Relaxed structures from a DFT study of interstitial O near the interface of orthorhombic Hf0.5Zr0.5O2(100) on amorphous SiO2

They can include metastable forms and reference structures, such as a clean host or a free molecule. Learned potentials proposed many of the starting structures, and made any amorphous part.

A periodic cell (Hf25O175Si37Zr25), relaxed in r2SCAN:
262
Lattice="11.3069 0 0 0.0483 11.343 0 0 0 25.8547" pbc="T T T"
O 11.173 10.251 0.028
O 2.882 5.997 0.113
O 6.685 1.082 0.185
O 4.965 7.636 0.183
O 7.266 8.86 0.228
O 9.269 1.903 0.272
O 0.354 6.779 0.279
O 4.837 4.088 0.402
O 2.435 10.894 0.384
Zr 9.091 4.126 0.941
Zr 2.4 1.833 0.964
Hf 1.096 4.975 0.955
Hf 3.559 9.237 0.966
Zr 11.267 8.581 1.18
Zr 4.633 5.824 1.277
Zr 6.768 10.696 1.29
Hf 10.411 0.619 1.399
Hf 5.868 2.765 1.391
Hf 8.204 7.396 1.363
O 8.738 10.78 1.731
O 4.206 1.595 1.827
O 10.902 3.679 1.814
O 6.586 6.196 1.835
O 1.856 8.479 1.837
O 0.883 1.085 2.427
O 7.662 3.313 2.433
O 5.224 10.1 2.38
O 1.998 3.402 2.452
O 9.859 7.928 2.539
O 3.122 5.594 2.589
O 8.882 5.609 2.567
O 4.151 7.893 2.608
O 10.959 10.227 2.634
O 6.431 1.028 2.786
O 0.664 6.135 2.899
O 7.44 8.712 2.915
O 5.258 4.1 2.981
O 9.773 1.611 3.111
O 2.949 10.779 3.185
Zr 0.235 2.858 3.612
Zr 7.057 5.121 3.645
Zr 2.401 7.339 3.584
Zr 4.524 0.527 3.727
Zr 9.212 9.696 3.716
Hf 5.632 8.589 3.926
Hf 1.118 10.869 3.895
Hf 7.926 1.812 4.022
Hf 3.411 4.14 4.006
Hf 10.289 6.322 4.003
O 5.815 6.532 4.449
O 1.055 8.678 4.386
O 3.537 2.141 4.484
O 10.303 4.247 4.487
O 8.063 11.111 4.52
O 0.623 1.272 5.04
O 5.139 10.287 5.014
O 7.283 3.556 5.061
O 2.742 5.861 5.109
O 9.555 8.103 5.053
O 1.624 3.66 5.214
O 8.459 5.838 5.211
O 3.938 8.078 5.23
O 10.656 10.416 5.236
O 6.154 1.295 5.386
O 9.201 2.022 5.742
O 4.677 4.291 5.726
O 0.112 6.507 5.743
O 6.988 8.798 5.656
O 3.047 0.141 5.839
O 2.06 10.465 5.753
Zr 2.3 2.045 6.347
Zr 9.119 4.093 6.292
Zr 4.587 6.344 6.282
Zr 0.08 8.643 6.252
Zr 6.863 10.878 6.295
Hf 10.403 0.651 6.614
Hf 8.138 7.435 6.594
Hf 5.861 2.908 6.688
Hf 1.347 5.217 6.681
Hf 3.696 9.573 6.66
O 6.445 6.245 7.105
O 1.937 8.351 7.106
O 10.956 3.972 7.158
O 8.703 10.861 7.173
O 4.123 1.894 7.289
O 0.884 1.159 7.597
O 9.915 7.978 7.645
O 7.646 3.443 7.727
O 3.163 5.672 7.706
O 5.437 10.247 7.692
O 8.8 5.707 7.849
O 11.076 10.237 7.808
O 4.322 7.978 7.88
O 6.519 1.185 8.007
O 1.976 3.469 7.968
O 7.535 8.584 8.333
O 9.786 1.755 8.43
O 5.273 4.022 8.445
O 0.751 6.238 8.4
O 3.076 10.741 8.403
Zr 6.963 5.252 8.925
Zr 2.514 7.432 8.911
Zr 9.242 9.766 8.883
Zr 4.743 0.643 8.974
Zr 0.167 2.92 8.982
Hf 10.21 6.455 9.2
Hf 1.234 10.855 9.154
Hf 5.732 8.732 9.325
Hf 7.939 1.947 9.362
Hf 3.455 4.056 9.367
O 1.208 8.785 9.638
O 5.724 6.642 9.706
O 10.303 4.381 9.834
O 3.535 1.984 10.009
O 8.293 11.295 9.977
O 0.639 1.242 10.121
O 9.614 8.191 10.248
O 2.748 5.832 10.28
O 5.155 10.486 10.298
O 7.312 3.728 10.428
O 8.425 6.009 10.423
O 10.728 10.411 10.359
O 3.909 8.224 10.559
O 6.201 1.481 10.656
O 1.607 3.567 10.656
O 11.321 6.576 11.038
O 7.036 8.976 10.965
O 4.674 4.316 11.072
O 2.257 10.858 11.135
O 9.179 2.231 11.152
Zr 2.185 1.578 11.538
Zr 9.046 4.307 11.518
Zr 4.474 6.428 11.475
Zr 0.161 8.699 11.454
Hf 10.013 0.439 11.674
Zr 6.76 10.993 11.709
Hf 1.242 5.292 11.874
Hf 8.261 7.59 11.859
Hf 5.918 3.066 12.133
O 6.407 6.405 12.178
O 1.859 8.255 12.29
Hf 3.382 9.544 12.31
O 10.873 4.021 12.533
O 0.276 1.506 12.628
O 8.492 11.14 12.612
O 3.02 5.831 12.859
O 9.916 8.215 12.898
O 3.489 0.995 12.978
O 8.797 5.84 13.019
O 11.004 10.36 12.951
O 5.196 10.404 13.12
O 6.101 1.291 13.171
O 7.464 3.838 13.25
O 4.636 7.774 13.203
O 1.897 3.296 13.295
Si 0.281 2.896 13.432
O 4.539 3.437 13.596
Si 6.128 7.274 13.592
O 7.314 8.323 13.553
Si 4.808 0.518 13.809
O 0.809 5.879 13.8
Si 10.364 9.313 14.03
Si 7.827 5.182 14.168
O 2.728 9.888 14.177
Si 2.289 6.144 14.348
Si 3.169 3.527 14.406
O 6.508 6.057 14.642
O 0.332 8.746 14.828
O 11.02 2.696 14.881
O 9.23 9.63 15.14
O 2.898 4.903 15.201
O 2.56 7.466 15.211
Si 1.903 8.953 15.187
O 4.762 0.675 15.434
O 2.86 2.359 15.491
O 8.712 4.984 15.501
O 0.367 0.29 15.968
Si 11.063 1.761 16.2
Si 4.098 1.836 16.385
O 9.541 7.361 16.442
O 5.061 3.153 16.548
O 9.515 1.56 16.621
Si 9.239 8.952 16.628
Si 9.432 5.775 16.73
O 1.819 9.57 16.704
O 10.828 5.017 17.057
Si 0.571 10.502 17.148
O 0.557 2.624 17.307
O 7.505 3.073 17.337
O 7.812 9.149 17.424
O 10.479 9.682 17.4
Si 6.042 3.579 17.762
O 3.662 1.407 17.891
Si 8.708 2.168 17.878
Si 11.106 3.806 18.115
O 6.102 5.158 18.148
O 8.649 5.577 18.114
O 0.828 0.002 18.499
O 8.081 0.949 18.717
O 9.754 3.1 18.708
Si 7.096 8.91 18.889
Si 7.347 5.806 19.003
O 5.56 2.745 19.062
O 5.48 9.059 19.165
O 0.711 4.311 19.321
O 7.325 7.377 19.3
Si 4.25 1.845 19.357
O 1.313 6.888 19.671
O 7.808 9.944 19.907
Si 8.461 0.047 19.997
O 0.583 9.364 20.043
Si 0.334 10.941 19.969
O 4.701 0.517 20.133
O 10.085 11.231 20.092
O 3.299 2.651 20.412
O 7.481 5.04 20.412
Si 1.184 5.425 20.358
O 3.107 8.72 20.411
Si 1.571 8.225 20.556
Si 4.715 8.785 20.593
O 2.64 5.09 20.945
O 1.004 0.421 21.14
O 5.089 4.352 21.221
O 8.002 0.839 21.304
O 5.226 7.427 21.32
Si 3.577 3.897 21.449
O 0.173 5.52 21.625
Si 4.691 0.144 21.713
Si 6.601 4.597 21.689
O 5.096 9.922 21.69
O 1.074 7.933 22.077
O 7.242 3.236 22.251
O 3.269 0.38 22.382
Si 7.236 1.642 22.438
O 5.736 1.059 22.538
Si 1.699 0.631 22.569
O 6.537 5.756 22.822
Si 0.452 6.608 22.8
Si 5.494 6.999 22.863
O 3.385 3.656 23.047
O 1.407 2.114 23.151
O 4.112 6.643 23.607
O 10.405 6.756 23.661
O 6.195 8.204 23.715
O 1.23 10.901 23.679
O 8.053 1.382 23.812
O 1.623 6.173 23.81
Si 2.509 2.835 24.143
Si 2.84 6.906 24.605
O 3.301 1.714 24.98
O 2.685 8.445 25.086
Si 5.9 8.674 25.214
Si 7.875 1.916 25.299
Si 10.191 6.431 25.25
Si 1.128 11.085 25.266
O 1.863 3.574 25.493
O 10.676 4.793 25.524
O 5.204 10.093 25.586
O 7.396 3.421 25.65
O 0.572 1.211 25.768
O 8.628 5.896 25.79
O 9.679 7.975 25.833

A periodic cell (Hf25O175Si37Zr25), relaxed in r2SCAN:
262
Lattice="11.3069 0 0 0.0483 11.343 0 0 0 25.8547" pbc="T T T"
O 11.175 10.282 0.029
O 6.719 1.073 0.155
O 2.857 6.018 0.177
O 4.931 7.655 0.224
O 7.248 8.855 0.242
O 9.294 1.893 0.272
O 0.32 6.79 0.306
O 4.858 4.119 0.391
O 2.433 10.928 0.372
Zr 2.41 1.857 0.942
Zr 9.089 4.137 0.927
Hf 1.067 4.977 0.916
Hf 3.54 9.303 1.058
Zr 11.28 8.615 1.185
Zr 4.636 5.839 1.294
Zr 6.817 10.702 1.273
Hf 10.453 0.622 1.423
Hf 5.901 2.786 1.353
Hf 8.217 7.416 1.389
O 8.777 10.764 1.734
O 4.24 1.6 1.769
O 10.9 3.691 1.798
O 6.59 6.198 1.834
O 1.848 8.451 1.87
O 7.686 3.333 2.41
O 2.023 3.434 2.409
O 5.304 10.112 2.417
O 0.928 1.099 2.452
O 8.891 5.625 2.564
O 9.894 7.942 2.551
O 6.471 1.045 2.746
O 3.233 5.593 2.696
O 4.153 7.938 2.654
O 11.005 10.246 2.675
O 0.702 6.121 2.913
O 5.292 4.03 2.989
O 7.464 8.699 2.951
O 2.995 10.719 3.039
O 9.78 1.63 3.098
Zr 4.581 0.529 3.613
Zr 0.264 2.878 3.582
Zr 7.053 5.15 3.636
Zr 2.42 7.332 3.618
Zr 9.242 9.715 3.727
Hf 7.958 1.826 4.003
Hf 3.434 4.087 4.041
Hf 10.308 6.323 3.998
Hf 5.633 8.631 3.974
Hf 1.229 10.861 3.965
O 3.427 1.96 4.442
O 5.847 6.593 4.446
O 10.326 4.248 4.482
O 1.174 8.76 4.455
O 8.052 11.124 4.528
O 0.468 1.3 5.025
O 7.349 3.59 5.038
O 9.562 8.109 5.046
O 2.755 5.825 5.139
O 5.031 10.385 5.072
O 1.655 3.587 5.199
O 8.477 5.856 5.195
O 3.933 8.11 5.256
O 10.675 10.396 5.272
O 6.15 1.365 5.355
O 4.793 4.343 5.637
O 0.15 6.502 5.722
O 6.951 8.853 5.681
O 2.319 10.973 5.738
O 9.149 2.016 5.764
Zr 2.161 1.763 6.227
Zr 9.158 4.12 6.276
Zr 4.59 6.373 6.276
Zr 0.068 8.637 6.269
Zr 6.806 10.938 6.304
Hf 10.318 0.623 6.64
Hf 6.019 3.011 6.624
Hf 8.124 7.446 6.577
Hf 1.361 5.135 6.668
Hf 3.63 9.682 6.655
O 4.051 2.44 7.068
O 6.463 6.229 7.086
O 1.925 8.479 7.096
O 3.837 1.016 7.233
O 10.946 3.944 7.157
O 8.632 10.846 7.188
O 0.804 1.097 7.639
O 9.893 7.967 7.637
O 7.721 3.45 7.744
O 3.166 5.623 7.683
O 5.454 10.202 7.747
O 8.82 5.712 7.826
O 11.013 10.207 7.84
O 4.298 7.953 7.851
O 6.414 1.258 7.984
O 1.901 3.421 7.979
O 0.758 6.257 8.346
O 7.523 8.507 8.348
O 5.331 4.064 8.419
O 9.746 1.712 8.451
O 3.055 10.546 8.507
Zr 6.997 5.251 8.917
Zr 2.51 7.432 8.882
Zr 9.188 9.728 8.907
Zr 0.159 2.878 8.994
Zr 4.769 0.536 9.108
Hf 10.228 6.439 9.184
Hf 1.193 10.806 9.172
Hf 3.465 4.016 9.267
Hf 5.709 8.674 9.313
Hf 7.915 1.918 9.366
O 1.167 8.741 9.647
O 5.723 6.61 9.693
O 10.313 4.365 9.829
O 3.501 1.931 9.905
O 8.183 11.253 9.927
O 0.593 1.201 10.167
O 2.745 5.787 10.23
O 9.617 8.154 10.247
O 7.306 3.695 10.436
O 8.437 5.977 10.418
O 5.113 10.391 10.395
O 10.689 10.381 10.385
O 3.882 8.159 10.532
O 6.164 1.426 10.677
O 1.609 3.519 10.652
O 7.055 8.946 10.947
O 4.644 4.244 11.043
O 11.331 6.547 11.029
O 9.179 2.195 11.147
O 2.257 10.85 11.15
Zr 4.467 6.365 11.439
Zr 2.199 1.574 11.522
Zr 9.051 4.277 11.516
Zr 0.16 8.662 11.469
Hf 10.095 0.445 11.702
Zr 6.794 10.942 11.745
Hf 1.257 5.256 11.844
Hf 8.267 7.559 11.847
Hf 5.916 3.046 12.144
O 6.403 6.367 12.16
O 1.865 8.243 12.29
Hf 3.409 9.509 12.284
O 10.883 3.99 12.526
O 8.535 11.127 12.586
O 0.327 1.494 12.678
O 3.021 5.817 12.834
O 3.549 1.056 12.939
O 9.906 8.207 12.902
O 8.803 5.82 13.014
O 11.022 10.346 12.972
O 5.195 10.402 13.144
O 6.145 1.28 13.195
O 4.635 7.759 13.157
O 1.926 3.314 13.286
O 7.472 3.822 13.252
Si 0.317 2.904 13.45
O 7.299 8.311 13.523
O 4.575 3.468 13.621
Si 6.121 7.253 13.562
Si 4.828 0.527 13.809
O 0.81 5.871 13.77
Si 10.361 9.3 14.037
O 2.727 9.899 14.142
Si 7.829 5.171 14.165
Si 2.286 6.151 14.32
Si 3.189 3.548 14.407
O 6.506 6.051 14.626
O 0.332 8.731 14.832
O 11.068 2.727 14.906
O 9.226 9.617 15.145
O 2.902 4.926 15.191
O 2.569 7.477 15.173
Si 1.909 8.963 15.158
O 4.758 0.691 15.433
O 2.864 2.379 15.485
O 8.705 4.99 15.507
O 0.373 0.302 15.977
Si 11.078 1.776 16.214
Si 4.098 1.852 16.385
O 9.543 7.358 16.456
O 9.519 1.586 16.599
O 5.05 3.175 16.557
Si 9.244 8.949 16.64
Si 9.425 5.772 16.742
O 1.833 9.578 16.677
O 10.816 5.005 17.068
Si 0.586 10.499 17.141
O 0.555 2.62 17.347
O 7.497 3.084 17.32
O 7.821 9.15 17.444
O 10.493 9.681 17.395
Si 6.041 3.591 17.767
O 3.664 1.413 17.888
Si 8.696 2.171 17.856
Si 11.087 3.804 18.139
O 8.645 5.581 18.129
O 6.103 5.166 18.172
O 0.902 11.32 18.503
O 8.066 0.935 18.67
O 9.73 3.091 18.713
Si 7.097 8.918 18.908
Si 7.349 5.815 19.027
O 5.57 2.744 19.06
O 5.479 9.058 19.181
O 7.33 7.386 19.325
Si 4.254 1.852 19.353
O 0.666 4.322 19.358
O 1.276 6.902 19.688
O 7.802 9.963 19.921
Si 8.453 0.071 19.975
Si 0.326 10.95 19.968
O 4.705 0.529 20.136
O 0.545 9.37 20.085
O 10.079 11.267 20.063
O 3.297 2.666 20.396
O 7.485 5.061 20.443
Si 1.163 5.439 20.378
O 3.087 8.736 20.393
Si 1.555 8.237 20.57
Si 4.695 8.79 20.6
O 2.635 5.109 20.926
O 0.997 0.439 21.131
O 5.085 4.375 21.199
O 7.992 0.9 21.259
O 5.182 7.435 21.349
Si 3.574 3.916 21.428
Si 4.69 0.155 21.717
Si 6.584 4.619 21.707
O 0.182 5.529 21.668
O 5.073 9.929 21.695
O 1.101 7.939 22.102
O 7.211 3.256 22.281
O 3.265 0.408 22.375
Si 7.238 1.659 22.431
O 5.749 1.048 22.547
Si 1.694 0.653 22.556
O 6.495 5.772 22.845
Si 0.457 6.629 22.833
Si 5.454 7.017 22.895
O 3.384 3.678 23.025
O 1.4 2.139 23.133
O 4.079 6.668 23.658
O 10.398 6.802 23.671
O 6.153 8.225 23.744
O 1.22 10.928 23.67
O 8.088 1.387 23.785
O 1.605 6.2 23.873
Si 2.507 2.856 24.118
Si 2.818 6.945 24.671
O 3.303 1.738 24.955
O 2.649 8.478 25.154
Si 5.863 8.685 25.249
Si 7.915 1.907 25.279
Si 10.173 6.464 25.257
Si 1.129 11.11 25.257
O 1.859 3.596 25.461
O 10.663 4.811 25.496
O 7.421 3.413 25.623
O 5.188 10.11 25.634
O 0.582 1.238 25.774
O 8.622 5.92 25.797
O 9.668 8.009 25.85

A periodic cell (Hf25O175Si37Zr25, charge +1, net moment 1 μB), relaxed in r2SCAN:
262
Lattice="11.3069 0 0 0.0483 11.343 0 0 0 25.8547" pbc="T T T"
O 2.884 5.981 0.117
O 4.968 7.577 0.127
O 11.191 10.275 0.064
O 6.732 1.038 0.165
O 7.274 8.841 0.215
O 9.314 1.879 0.287
O 0.322 6.77 0.278
O 2.474 10.846 0.333
O 4.871 4.095 0.381
Hf 3.493 9.095 0.802
Zr 9.114 4.126 0.943
Hf 1.081 4.977 0.921
Zr 2.466 1.863 0.986
Zr 11.243 8.585 1.193
Hf 5.957 2.803 1.35
Zr 4.653 5.809 1.273
Zr 6.795 10.664 1.296
Hf 10.46 0.611 1.437
Hf 8.214 7.391 1.38
O 1.834 8.267 1.736
O 8.765 10.765 1.731
O 4.304 1.63 1.839
O 10.925 3.708 1.824
O 6.591 6.198 1.831
O 2.05 3.423 2.449
O 7.718 3.39 2.438
O 0.924 1.083 2.497
O 5.287 10.289 2.549
O 8.893 5.643 2.579
O 9.859 7.94 2.561
O 4.176 7.986 2.574
O 6.627 1.138 2.724
O 3.217 5.623 2.656
O 2.628 10.197 2.729
O 10.962 10.235 2.705
O 0.688 6.127 2.936
O 7.412 8.746 2.893
O 5.299 4.061 2.994
O 9.821 1.647 3.116
O 3.009 11.301 3.35
Zr 0.281 2.903 3.62
Zr 2.421 7.357 3.58
Zr 7.057 5.169 3.664
Zr 9.18 9.712 3.723
Zr 4.92 0.737 3.758
Hf 8.045 1.903 4.048
Hf 3.445 4.13 4.045
Hf 10.299 6.33 4.02
Hf 5.597 8.688 3.965
Hf 1.03 10.921 4.104
O 5.815 6.613 4.445
O 3.59 2.072 4.534
O 10.315 4.258 4.511
O 1.181 8.793 4.479
O 8.075 11.162 4.533
O 0.457 1.364 5.089
O 7.308 3.619 5.075
O 2.748 5.876 5.118
O 9.555 8.136 5.058
O 5.027 10.452 5.093
O 1.698 3.594 5.235
O 8.471 5.88 5.223
O 3.918 8.17 5.221
O 6.232 1.37 5.349
O 10.677 10.435 5.305
O 6.963 8.884 5.644
O 4.71 4.338 5.722
O 0.156 6.539 5.737
O 9.167 2.066 5.804
O 2.364 11.082 5.775
Zr 2.318 1.84 6.316
Zr 9.114 4.148 6.33
Zr 4.571 6.426 6.28
Zr 0.068 8.641 6.304
Zr 6.87 10.932 6.348
Hf 8.111 7.478 6.598
Hf 3.635 9.745 6.647
Hf 10.362 0.701 6.69
Hf 5.86 2.959 6.703
Hf 1.372 5.176 6.675
O 6.427 6.28 7.103
O 1.926 8.575 7.123
O 4.151 1.774 7.2
O 10.961 4.011 7.178
O 8.687 10.882 7.197
O 0.839 1.18 7.647
O 7.63 3.488 7.741
O 3.158 5.708 7.698
O 9.884 7.995 7.652
O 5.412 10.285 7.697
O 2.008 3.438 7.947
O 8.779 5.744 7.851
O 4.284 8.037 7.85
O 11.037 10.26 7.852
O 6.537 1.213 7.994
O 7.506 8.619 8.313
O 5.24 3.996 8.438
O 0.757 6.305 8.353
O 3.067 10.858 8.397
O 9.772 1.798 8.455
Zr 6.948 5.277 8.94
Zr 2.515 7.477 8.899
Zr 9.218 9.778 8.925
Zr 4.76 0.691 9.004
Zr 0.196 2.938 8.989
Hf 10.217 6.465 9.203
Hf 1.217 10.875 9.177
Hf 5.7 8.758 9.314
Hf 7.934 1.981 9.388
Hf 3.426 4.089 9.38
O 5.692 6.661 9.685
O 1.208 8.81 9.651
O 10.304 4.402 9.834
O 3.526 2.016 10.007
O 8.281 11.325 9.98
O 0.62 1.262 10.148
O 9.616 8.198 10.245
O 2.727 5.873 10.275
O 5.146 10.51 10.296
O 7.3 3.757 10.431
O 8.413 6.029 10.417
O 10.714 10.427 10.39
O 3.897 8.254 10.542
O 1.604 3.595 10.647
O 6.188 1.504 10.651
O 7.043 9.001 10.934
O 11.316 6.592 11.036
O 4.665 4.349 11.068
O 2.249 10.879 11.14
O 9.16 2.253 11.176
Zr 9.043 4.331 11.526
Zr 4.454 6.458 11.473
Zr 0.158 8.714 11.473
Zr 2.182 1.594 11.552
Hf 10.016 0.462 11.702
Zr 6.758 11.006 11.715
Hf 1.236 5.316 11.887
Hf 8.252 7.613 11.858
Hf 5.905 3.093 12.144
O 6.392 6.442 12.164
O 1.861 8.267 12.29
Hf 3.375 9.568 12.332
O 10.871 4.038 12.54
O 0.28 1.526 12.642
O 8.485 11.152 12.616
O 3.02 5.845 12.864
O 9.908 8.236 12.898
O 3.489 1.003 12.979
O 8.785 5.865 13.016
O 11.001 10.378 12.971
O 5.199 10.422 13.123
O 6.098 1.313 13.165
O 7.449 3.869 13.247
O 4.624 7.808 13.192
O 1.897 3.314 13.296
Si 0.281 2.916 13.446
O 7.299 8.361 13.533
O 4.53 3.452 13.597
Si 6.117 7.309 13.583
Si 4.812 0.537 13.815
O 0.808 5.898 13.806
Si 10.361 9.323 14.044
Si 7.815 5.21 14.17
O 2.718 9.905 14.185
Si 3.164 3.537 14.419
Si 2.291 6.157 14.357
O 6.498 6.094 14.631
O 0.334 8.743 14.825
O 11.027 2.704 14.894
O 2.892 4.914 15.21
O 2.571 7.48 15.21
Si 1.901 8.96 15.196
O 9.228 9.633 15.153
O 4.764 0.69 15.437
O 2.857 2.364 15.494
O 8.697 5 15.498
O 0.365 0.285 15.985
Si 11.061 1.757 16.206
Si 4.096 1.844 16.395
O 9.552 7.361 16.438
O 9.509 1.563 16.611
O 5.051 3.165 16.554
Si 9.242 8.947 16.64
Si 9.433 5.777 16.73
O 1.818 9.565 16.713
O 10.822 5.003 17.045
Si 0.572 10.495 17.164
O 0.556 2.611 17.318
O 7.499 3.075 17.33
O 7.814 9.133 17.432
O 10.481 9.676 17.414
Si 6.041 3.586 17.765
O 3.666 1.406 17.9
Si 8.701 2.167 17.87
Si 11.1 3.8 18.112
O 6.104 5.164 18.149
O 8.653 5.586 18.115
O 0.895 11.314 18.524
O 8.076 0.94 18.7
O 9.746 3.097 18.704
Si 7.098 8.904 18.898
Si 7.351 5.805 19.007
O 5.562 2.752 19.066
O 5.482 9.062 19.165
O 0.712 4.311 19.31
O 7.323 7.372 19.322
Si 4.256 1.848 19.364
O 1.31 6.891 19.677
O 7.814 9.941 19.911
Si 8.459 0.049 19.987
Si 0.33 10.936 19.991
O 0.557 9.359 20.124
O 10.084 11.248 20.091
O 4.711 0.528 20.153
O 3.301 2.654 20.419
O 7.489 5.017 20.405
Si 1.171 5.422 20.351
O 3.099 8.733 20.401
Si 1.574 8.218 20.576
Si 4.708 8.787 20.584
O 2.613 5.083 20.973
O 1.002 0.437 21.15
O 5.084 4.375 21.218
O 7.988 0.85 21.284
O 5.206 7.42 21.306
Si 3.578 3.901 21.451
O 0.135 5.512 21.602
Si 4.697 0.139 21.728
Si 6.604 4.589 21.681
O 5.088 9.914 21.692
O 1.132 7.881 22.109
O 7.218 3.227 22.268
O 3.273 0.375 22.404
Si 7.242 1.632 22.44
Si 1.703 0.633 22.572
O 5.75 1.027 22.574
O 6.557 5.761 22.806
Si 0.446 6.568 22.793
Si 5.49 6.98 22.837
O 3.412 3.643 23.054
O 1.422 2.11 23.182
O 4.112 6.57 23.574
O 10.406 6.761 23.659
O 6.168 8.2 23.694
O 1.21 10.913 23.687
O 8.102 1.375 23.795
O 1.597 6.057 23.807
Si 2.537 2.83 24.149
Si 2.831 6.803 24.55
O 3.338 1.722 25.008
O 2.654 8.365 24.972
Si 10.185 6.429 25.241
Si 5.915 8.641 25.203
Si 7.931 1.873 25.291
Si 1.138 11.101 25.271
O 1.891 3.567 25.505
O 10.68 4.778 25.499
O 7.44 3.383 25.647
O 5.19 10.034 25.648
O 0.632 1.221 25.83
O 8.636 5.896 25.799
O 9.677 7.982 25.843
